- inverse Heusler Mn2CoGa, Rh-for-Co substitution, 1 out of 8: PBEsol (remark: doubtful) lattice constant a 5.690 Å, mean distance from the doped site to its 8 nearest neighbours 2.521 Å, change in volume per atom 1.415 %